Computed values

r2SCAN+rVV10 predicts that HgZnSn2As4 (I-4) has a formation energy of -0.14 eV atom⁻¹.
r2SCAN predicts that Ge at infinite dilution in Nb2C (diniobium carbide) (P-3m1, #164) has a ΔH_sol(Ge on Nb site) of 2.47 eV, a heat of solution of germanium on the niobium sublattice at the solubility limit of 3.65 eV, a misfit volume of substitutional germanium on the niobium sublattice of -0.5 Å3 and a binding energy between a vacancy and substitutional germanium on the niobium site of 1.55 eV.